Compound	Space group	Theory	Result
RbBe2MnCl8	#2	HSE06	largest sphere-integrated Mn moment magnitude 3.83 μB
Rb2FeSnBr6	Immm	HSE06	largest sphere-integrated Fe moment magnitude 3.60 μB
Co3Mn2Cr3O16	#8	HSE06	largest sphere-integrated Mn moment magnitude 2.71 μB; largest sphere-integrated Cr moment magnitude 1.71 μB; largest sphere-integrated Co moment magnitude 1.11 μB; largest sphere-integrated O moment magnitude 0.14 μB
Sr9Ni7O21	#1	HSE06	largest sphere-integrated Ni moment magnitude 1.69 μB
CsMnP4O12	#4	HSE06	largest sphere-integrated Mn moment magnitude 3.35 μB
Tl2MnSnCl6	R-3	HSE06	largest sphere-integrated Mn moment magnitude 4.47 μB
Li2FeO3	#5	HSE06	largest sphere-integrated Fe moment magnitude 4.00 μB; largest sphere-integrated O moment magnitude 0.12 μB
CsRb2Mn3Cl9	#166	HSE06	largest sphere-integrated Mn moment magnitude 4.46 μB
Sr2AlZrS5	Cmc21	HSE06	largest sphere-integrated Zr moment magnitude 0.14 μB
KSrFeF6	#149	HSE06	largest sphere-integrated Fe moment magnitude 4.14 μB
RbSnMoF6	Imma	HSE06	largest sphere-integrated Mo moment magnitude 1.72 μB
BiMnO(AsO4)	#2	HSE06	largest sphere-integrated Mn moment magnitude 4.23 μB
NiSiF6	#148	HSE06	largest sphere-integrated Ni moment magnitude 1.79 μB
LiMn5Cl12	#12	HSE06	largest sphere-integrated Mn moment magnitude 4.49 μB
BaOs2O8	#12	HSE06	largest sphere-integrated Os moment magnitude 0.30 μB; largest sphere-integrated O moment magnitude 0.10 μB
BaCu2(TeO3)2Cl2	#4	HSE06	largest sphere-integrated Cu moment magnitude 0.74 μB